Relaxed structures from a DFT study of MoCp2Cl2 adsorbed on Mo(110) precovered with 14.3 Al per nm²

They can include metastable forms and reference structures, such as a clean host or a free molecule. Learned potentials proposed many of the starting structures, and made any amorphous part.

A slab (Al25C10Cl2H10Mo101), relaxed in rev-vdW-DF2 with the first 50 atoms held:
148
Lattice="13.6343 0 0 -4.5448 12.8545 0 0 0 30" pbc="T T F"
Mo 0 0 6
Mo 2.727 0 6
Mo 5.454 0 6
Mo 8.181 0 6
Mo 10.907 0 6
Mo -0.909 2.571 6
Mo 1.818 2.571 6
Mo 4.545 2.571 6
Mo 7.272 2.571 6
Mo 9.998 2.571 6
Mo -1.818 5.142 6
Mo 0.909 5.142 6
Mo 3.636 5.142 6
Mo 6.363 5.142 6
Mo 9.089 5.142 6
Mo -2.727 7.713 6
Mo 0 7.713 6
Mo 2.727 7.713 6
Mo 5.454 7.713 6
Mo 8.181 7.713 6
Mo -3.636 10.284 6
Mo -0.909 10.284 6
Mo 1.818 10.284 6
Mo 4.545 10.284 6
Mo 7.272 10.284 6
Mo 0.909 1.286 8.226
Mo 3.636 1.286 8.226
Mo 6.363 1.286 8.226
Mo 9.089 1.286 8.226
Mo 11.816 1.286 8.226
Mo 0 3.856 8.226
Mo 2.727 3.856 8.226
Mo 5.454 3.856 8.226
Mo 8.181 3.856 8.226
Mo 10.907 3.856 8.226
Mo -0.909 6.427 8.226
Mo 1.818 6.427 8.226
Mo 4.545 6.427 8.226
Mo 7.272 6.427 8.226
Mo 9.999 6.427 8.226
Mo -1.818 8.998 8.226
Mo 0.909 8.998 8.226
Mo 3.636 8.998 8.226
Mo 6.363 8.998 8.226
Mo 9.089 8.998 8.226
Mo -2.727 11.569 8.226
Mo 0 11.569 8.226
Mo 2.727 11.569 8.226
Mo 5.454 11.569 8.226
Mo 8.181 11.569 8.226
Mo 2.723 0.004 10.439
Mo 13.627 0.002 10.436
Mo 1.8 2.581 10.437
Mo 4.532 2.571 10.429
Mo 7.263 2.572 10.436
Mo 9.986 2.579 10.447
Mo 12.705 2.584 10.449
Mo 3.633 5.151 10.44
Mo -0.004 7.716 10.444
Mo 2.728 7.713 10.443
Mo -3.638 10.295 10.429
Mo -0.908 10.298 10.429
Mo 1.818 10.292 10.435
Mo 4.546 10.285 10.441
Mo 7.269 10.286 10.438
Mo 3.63 12.848 10.438
Mo 6.357 12.849 10.44
Mo 0.902 12.853 10.437
Mo 6.367 5.146 10.455
Mo 9.094 5.141 10.479
Mo 11.809 5.148 10.477
Mo 0.901 5.152 10.453
Mo -2.726 7.709 10.451
Mo 5.464 7.705 10.456
Mo 8.19 7.7 10.463
Mo 0.889 1.287 12.63
Mo 3.617 1.294 12.644
Mo 6.347 1.282 12.636
Mo 9.063 1.261 12.627
Mo 11.784 1.265 12.619
Mo 5.411 3.845 12.615
Mo 2.706 3.865 12.633
Mo -1.824 9.031 12.613
Mo 0.901 9.007 12.633
Mo 3.629 8.997 12.635
Mo 6.36 8.989 12.648
Mo 9.088 9.025 12.614
Mo 8.142 3.826 12.664
Mo 10.893 3.837 12.726
Mo -0.008 3.859 12.684
Mo 1.839 6.448 12.655
Mo 4.564 6.424 12.679
Mo 7.301 6.415 12.726
Mo 10.034 6.433 12.746
Mo -0.88 6.46 12.686
Mo -2.723 11.591 12.651
Mo 0.001 11.582 12.655
Mo 2.73 11.57 12.655
Mo 5.463 11.558 12.668
Mo 8.188 11.578 12.662
Al -0.596 2.248 14.809
Al 6.575 4.747 14.844
Al 9.317 4.825 14.826
Al -1.488 4.929 14.826
Al -3.303 10.043 14.83
Al -0.56 9.999 14.843
Al 2.177 9.975 14.848
Al 7.621 2.214 14.884
Al 10.311 2.201 14.86
Al 2.15 2.309 14.851
Al 4.913 2.285 14.861
Al 3.929 4.827 14.869
Al 1.27 4.895 14.85
Al 5.988 7.44 14.948
Al 0.516 7.509 14.927
Al 3.241 7.465 14.914
Al -2.187 7.626 14.894
Al 8.72 7.604 14.883
Al 4.893 9.932 14.869
Al 7.602 10.016 14.851
Al -4.071 12.626 14.908
Al -1.359 12.611 14.908
Al 1.368 12.591 14.893
Al 4.106 12.554 14.899
Al 6.843 12.603 14.911
Cl 8.931 5.053 17.136
Cl -1.249 4.886 17.162
H 11.649 2.294 17.93
H 9.694 7.635 17.93
H 9 2.479 18.17
H -1.304 7.426 18.27
C 11.127 2.659 18.812
C 10.178 7.254 18.828
C 9.715 2.751 18.942
C -2.051 7.151 19.01
Mo 10.63 4.956 19.12
C 11.736 3.166 19.998
C 9.518 6.745 19.986
H -0.837 3.168 20.225
C 9.408 3.333 20.198
H 8.448 6.755 20.174
C -1.8 6.544 20.267
H 8.414 3.503 20.601
H -0.824 6.354 20.703
C 10.663 3.56 20.871
C 10.552 6.325 20.891
H 10.783 3.888 21.897
H 10.39 5.983 21.907

A slab (Al25C10Cl2H10Mo101), relaxed in rev-vdW-DF2 with the first 50 atoms held:
148
Lattice="13.6343 0 0 -4.5448 12.8545 0 0 0 30" pbc="T T F"
Mo 0 0 6
Mo 2.727 0 6
Mo 5.454 0 6
Mo 8.181 0 6
Mo 10.907 0 6
Mo -0.909 2.571 6
Mo 1.818 2.571 6
Mo 4.545 2.571 6
Mo 7.272 2.571 6
Mo 9.998 2.571 6
Mo -1.818 5.142 6
Mo 0.909 5.142 6
Mo 3.636 5.142 6
Mo 6.363 5.142 6
Mo 9.089 5.142 6
Mo -2.727 7.713 6
Mo 0 7.713 6
Mo 2.727 7.713 6
Mo 5.454 7.713 6
Mo 8.181 7.713 6
Mo -3.636 10.284 6
Mo -0.909 10.284 6
Mo 1.818 10.284 6
Mo 4.545 10.284 6
Mo 7.272 10.284 6
Mo 0.909 1.286 8.226
Mo 3.636 1.286 8.226
Mo 6.363 1.286 8.226
Mo 9.089 1.286 8.226
Mo 11.816 1.286 8.226
Mo 0 3.856 8.226
Mo 2.727 3.856 8.226
Mo 5.454 3.856 8.226
Mo 8.181 3.856 8.226
Mo 10.907 3.856 8.226
Mo -0.909 6.427 8.226
Mo 1.818 6.427 8.226
Mo 4.545 6.427 8.226
Mo 7.272 6.427 8.226
Mo 9.999 6.427 8.226
Mo -1.818 8.998 8.226
Mo 0.909 8.998 8.226
Mo 3.636 8.998 8.226
Mo 6.363 8.998 8.226
Mo 9.089 8.998 8.226
Mo -2.727 11.569 8.226
Mo 0 11.569 8.226
Mo 2.727 11.569 8.226
Mo 5.454 11.569 8.226
Mo 8.181 11.569 8.226
Mo -0.001 0.011 10.433
Mo 2.726 0.007 10.441
Mo 5.449 0.003 10.442
Mo 8.181 0.001 10.444
Mo 10.9 0.004 10.441
Mo 1.815 2.572 10.446
Mo 4.537 2.568 10.438
Mo 7.267 2.569 10.442
Mo 9.993 2.569 10.441
Mo 12.721 2.576 10.438
Mo 0.903 5.145 10.44
Mo 3.627 5.141 10.435
Mo 6.358 5.147 10.444
Mo 11.803 5.153 10.442
Mo -0.001 7.717 10.444
Mo 2.72 7.716 10.441
Mo -0.909 10.287 10.441
Mo 1.816 10.284 10.441
Mo 9.992 10.286 10.441
Mo 9.078 5.15 10.452
Mo 5.46 7.713 10.459
Mo 8.176 7.714 10.47
Mo 10.898 7.72 10.452
Mo 4.551 10.279 10.455
Mo 7.269 10.278 10.453
Mo 6.363 1.289 12.65
Mo 11.815 1.307 12.649
Mo 8.157 3.831 12.63
Mo -0.013 3.865 12.642
Mo 5.44 3.857 12.637
Mo 10.89 3.859 12.637
Mo 4.516 6.425 12.617
Mo -1.811 9.018 12.638
Mo -2.736 11.573 12.644
Mo -0.007 11.569 12.649
Mo 2.719 11.573 12.637
Mo 8.173 11.605 12.61
Mo 0.909 1.294 12.658
Mo 3.633 1.286 12.664
Mo 9.096 1.275 12.674
Mo 2.717 3.857 12.654
Mo -0.915 6.442 12.65
Mo 1.801 6.425 12.656
Mo 7.268 6.408 12.717
Mo 9.998 6.433 12.681
Mo 0.915 8.996 12.668
Mo 3.64 9.002 12.657
Mo 6.377 8.984 12.715
Mo 9.094 9.011 12.689
Mo 5.453 11.56 12.665
Al 9.42 4.837 14.821
Al -1.465 4.871 14.841
Al 7.731 10.183 14.844
Al 7.722 2.235 14.908
Al -0.468 2.313 14.893
Al 2.256 2.274 14.914
Al 4.987 2.327 14.876
Al 10.448 2.354 14.902
Al 6.72 4.739 14.903
Al 1.281 4.819 14.886
Al 4.017 4.887 14.853
Al 5.738 7.291 14.869
Al 0.382 7.388 14.911
Al -2.307 7.478 14.876
Al 3.074 7.451 14.859
Al 8.577 7.485 14.895
Al 5.002 9.938 14.934
Al -3.177 10.034 14.891
Al -0.466 9.98 14.894
Al 2.272 10.053 14.883
Al -1.446 12.528 14.878
Al 4.001 12.48 14.894
Al -4.181 12.556 14.858
Al 1.284 12.585 14.859
Al 6.723 12.649 14.852
Cl 7.909 7.605 17.172
H 10.975 5.636 17.574
H 9.365 10.025 17.663
H 8.388 4.887 17.863
H -1.932 8.749 18.001
C 10.413 5.611 18.506
C 9.746 9.645 18.609
C 9.066 5.157 18.67
C -2.672 8.938 18.777
Mo 9.307 7.404 19.379
C 10.911 5.889 19.82
C 9.063 9.681 19.847
C 8.739 5.183 20.044
H -1.695 6.144 20.049
H 8.071 10.091 20.005
Cl 7.007 7.571 20.215
C -2.578 8.594 20.17
H 7.761 4.964 20.459
H -1.716 8.151 20.655
C 9.855 5.667 20.777
C 9.864 9.027 20.841
H 9.916 5.772 21.857
H 9.645 8.962 21.902

A slab (Al25C10Cl2H10Mo101), relaxed in rev-vdW-DF2 with the first 50 atoms held:
148
Lattice="13.6343 0 0 -4.5448 12.8545 0 0 0 30" pbc="T T F"
Mo 0 0 6
Mo 2.727 0 6
Mo 5.454 0 6
Mo 8.181 0 6
Mo 10.907 0 6
Mo -0.909 2.571 6
Mo 1.818 2.571 6
Mo 4.545 2.571 6
Mo 7.272 2.571 6
Mo 9.998 2.571 6
Mo -1.818 5.142 6
Mo 0.909 5.142 6
Mo 3.636 5.142 6
Mo 6.363 5.142 6
Mo 9.089 5.142 6
Mo -2.727 7.713 6
Mo 0 7.713 6
Mo 2.727 7.713 6
Mo 5.454 7.713 6
Mo 8.181 7.713 6
Mo -3.636 10.284 6
Mo -0.909 10.284 6
Mo 1.818 10.284 6
Mo 4.545 10.284 6
Mo 7.272 10.284 6
Mo 0.909 1.286 8.226
Mo 3.636 1.286 8.226
Mo 6.363 1.286 8.226
Mo 9.089 1.286 8.226
Mo 11.816 1.286 8.226
Mo 0 3.856 8.226
Mo 2.727 3.856 8.226
Mo 5.454 3.856 8.226
Mo 8.181 3.856 8.226
Mo 10.907 3.856 8.226
Mo -0.909 6.427 8.226
Mo 1.818 6.427 8.226
Mo 4.545 6.427 8.226
Mo 7.272 6.427 8.226
Mo 9.999 6.427 8.226
Mo -1.818 8.998 8.226
Mo 0.909 8.998 8.226
Mo 3.636 8.998 8.226
Mo 6.363 8.998 8.226
Mo 9.089 8.998 8.226
Mo -2.727 11.569 8.226
Mo 0 11.569 8.226
Mo 2.727 11.569 8.226
Mo 5.454 11.569 8.226
Mo 8.181 11.569 8.226
Mo 2.707 0.015 10.45
Mo 5.45 0.006 10.436
Mo 1.806 2.58 10.447
Mo 4.548 2.579 10.44
Mo 7.268 2.573 10.438
Mo 0.905 5.149 10.437
Mo 3.64 5.15 10.437
Mo 6.362 5.14 10.441
Mo -0.004 7.725 10.429
Mo 2.726 7.72 10.437
Mo 5.446 7.711 10.435
Mo 8.18 7.712 10.442
Mo 10.899 7.712 10.439
Mo -0.925 10.298 10.437
Mo 1.813 10.286 10.44
Mo 4.532 10.278 10.429
Mo 7.266 10.286 10.444
Mo 3.624 12.853 10.429
Mo 10.911 0.001 10.451
Mo 13.626 0.005 10.477
Mo -0.906 2.567 10.48
Mo 10.014 2.567 10.463
Mo 9.1 5.134 10.456
Mo 11.815 5.136 10.456
Mo 9.987 10.288 10.453
Mo 3.644 1.322 12.618
Mo 9.063 1.277 12.612
Mo 2.743 3.892 12.624
Mo 8.19 3.862 12.649
Mo 1.816 6.445 12.634
Mo 7.271 6.434 12.634
Mo -0.912 6.47 12.615
Mo -1.833 9.014 12.633
Mo 0.894 9.013 12.644
Mo 6.354 9.004 12.634
Mo -0.009 11.587 12.63
Mo 5.421 11.564 12.612
Mo 0.922 1.304 12.729
Mo 6.356 1.275 12.661
Mo 11.823 1.251 12.746
Mo 10.93 3.834 12.728
Mo 0.018 3.902 12.669
Mo 5.468 3.85 12.668
Mo 4.545 6.424 12.655
Mo 10.008 6.411 12.677
Mo 3.625 8.994 12.656
Mo 9.076 8.971 12.651
Mo 8.16 11.531 12.684
Mo -2.733 11.574 12.686
Mo 2.707 11.558 12.652
Al 2.27 2.405 14.85
Al -0.539 2.456 14.832
Al -1.37 5.069 14.847
Al 5.863 7.479 14.847
Al -3.283 10.017 14.847
Al 4.93 10.052 14.843
Al -4.237 12.612 14.832
Al 3.975 12.623 14.831
Al -1.409 12.67 14.812
Al 10.276 2.104 14.877
Al 4.939 2.198 14.911
Al 7.629 2.347 14.85
Al 9.529 4.736 14.948
Al 4.079 4.798 14.899
Al 1.368 4.939 14.884
Al 6.813 4.933 14.87
Al 8.586 7.315 14.911
Al 3.127 7.365 14.893
Al -2.332 7.534 14.869
Al 0.392 7.464 14.859
Al 2.199 9.93 14.909
Al 7.636 9.869 14.927
Al -0.554 10.059 14.851
Al 6.626 12.379 14.888
Al 1.284 12.484 14.909
Cl -0.868 2.734 17.126
Cl -4.084 12.431 17.171
H 2.059 2.246 17.825
H 10.492 1.196 17.884
H 7.006 11.608 18.094
C 10.984 0.805 18.772
C 1.714 2.042 18.839
C 6.997 12.355 18.885
Mo -0.335 1.089 19.162
H -2.042 12.822 19.214
H 0.651 3.95 19.394
C 1.958 0.836 19.572
C 0.96 2.944 19.66
C 11.221 1.518 19.981
H 10.864 2.516 20.219
C 7.609 12.228 20.159
H 8.087 11.337 20.555
C 1.285 0.954 20.81
C 11.935 0.619 20.852
C 0.676 2.257 20.868
H 1.242 0.195 21.586
H 0.106 2.658 21.701
H 12.212 0.82 21.882

A slab (Al25C10Cl2H10Mo101), relaxed in rev-vdW-DF2 with the first 50 atoms held:
148
Lattice="13.6343 0 0 -4.5448 12.8545 0 0 0 30" pbc="T T F"
Mo 0 0 6
Mo 2.727 0 6
Mo 5.454 0 6
Mo 8.181 0 6
Mo 10.907 0 6
Mo -0.909 2.571 6
Mo 1.818 2.571 6
Mo 4.545 2.571 6
Mo 7.272 2.571 6
Mo 9.998 2.571 6
Mo -1.818 5.142 6
Mo 0.909 5.142 6
Mo 3.636 5.142 6
Mo 6.363 5.142 6
Mo 9.089 5.142 6
Mo -2.727 7.713 6
Mo 0 7.713 6
Mo 2.727 7.713 6
Mo 5.454 7.713 6
Mo 8.181 7.713 6
Mo -3.636 10.284 6
Mo -0.909 10.284 6
Mo 1.818 10.284 6
Mo 4.545 10.284 6
Mo 7.272 10.284 6
Mo 0.909 1.286 8.226
Mo 3.636 1.286 8.226
Mo 6.363 1.286 8.226
Mo 9.089 1.286 8.226
Mo 11.816 1.286 8.226
Mo 0 3.856 8.226
Mo 2.727 3.856 8.226
Mo 5.454 3.856 8.226
Mo 8.181 3.856 8.226
Mo 10.907 3.856 8.226
Mo -0.909 6.427 8.226
Mo 1.818 6.427 8.226
Mo 4.545 6.427 8.226
Mo 7.272 6.427 8.226
Mo 9.999 6.427 8.226
Mo -1.818 8.998 8.226
Mo 0.909 8.998 8.226
Mo 3.636 8.998 8.226
Mo 6.363 8.998 8.226
Mo 9.089 8.998 8.226
Mo -2.727 11.569 8.226
Mo 0 11.569 8.226
Mo 2.727 11.569 8.226
Mo 5.454 11.569 8.226
Mo 8.181 11.569 8.226
Mo 2.721 -0.001 10.442
Mo 5.449 0.006 10.438
Mo 8.178 0.002 10.446
Mo 4.531 2.582 10.442
Mo 7.265 2.575 10.44
Mo 9.989 2.57 10.435
Mo 12.721 2.576 10.444
Mo 6.361 5.146 10.444
Mo 9.082 5.146 10.441
Mo 2.721 7.716 10.441
Mo 5.454 7.717 10.441
Mo 8.178 7.713 10.441
Mo -3.636 10.285 10.444
Mo -0.916 10.289 10.441
Mo 1.817 10.295 10.433
Mo 4.544 10.291 10.441
Mo 7.267 10.287 10.442
Mo 6.355 12.852 10.439
Mo 9.085 12.853 10.442
Mo 1.807 2.579 10.452
Mo -1.812 5.143 10.458
Mo 0.904 5.144 10.47
Mo 3.626 5.149 10.452
Mo -2.721 7.709 10.455
Mo -0.003 7.708 10.453
Mo 0.887 1.262 12.633
Mo 3.619 1.29 12.639
Mo 6.349 1.295 12.642
Mo 11.804 1.287 12.638
Mo 10.878 3.854 12.616
Mo 4.552 6.448 12.637
Mo 0.902 9.037 12.608
Mo 3.627 9.003 12.643
Mo 6.356 8.998 12.65
Mo 9.082 9.003 12.637
Mo -0.002 11.591 12.649
Mo 8.18 11.573 12.649
Mo 9.081 1.286 12.654
Mo -0.004 3.838 12.716
Mo 2.725 3.862 12.68
Mo 5.447 3.871 12.65
Mo 8.164 3.854 12.656
Mo -0.895 6.413 12.715
Mo 1.822 6.44 12.689
Mo 7.278 6.426 12.669
Mo 10.002 6.432 12.656
Mo -1.819 8.99 12.665
Mo -2.72 11.559 12.674
Mo 2.727 11.579 12.657
Mo 5.451 11.569 12.665
Al 2.153 2.272 14.828
Al 4.898 2.302 14.845
Al 0.454 7.615 14.836
Al -0.548 2.171 14.907
Al 7.645 2.247 14.887
Al 10.381 2.319 14.854
Al -1.536 4.72 14.868
Al 6.743 4.816 14.912
Al 1.302 4.916 14.893
Al 4.053 4.91 14.873
Al 9.435 4.882 14.859
Al -2.273 7.367 14.933
Al 5.894 7.407 14.895
Al 3.182 7.466 14.89
Al 8.632 7.484 14.882
Al -3.27 9.909 14.895
Al 2.181 9.988 14.857
Al 4.917 9.955 14.879
Al 7.646 10.018 14.859
Al -0.548 10.081 14.853
Al -4.097 12.517 14.908
Al -1.37 12.639 14.901
Al 1.348 12.597 14.892
Al 4.072 12.556 14.914
Al 6.804 12.612 14.876
Cl 0.616 5.071 17.162
H 3.812 3.258 17.653
H 1.852 7.601 17.686
H 1.254 2.4 17.852
H 4.263 6.432 17.918
C 3.218 3.218 18.564
C 2.292 7.237 18.613
C 1.887 2.708 18.681
C 3.546 6.58 18.724
Mo 2.004 4.976 19.384
C 3.653 3.531 19.893
C 1.668 7.25 19.88
C 1.503 2.741 20.04
C 3.717 6.245 20.111
H 0.667 7.617 20.082
H 4.661 3.82 20.162
Cl -0.308 5.069 20.198
H 0.518 2.486 20.417
H 4.623 5.853 20.557
C 2.569 3.28 20.812
C 2.535 6.626 20.834
H 2.585 3.392 21.892
H 2.364 6.552 21.903
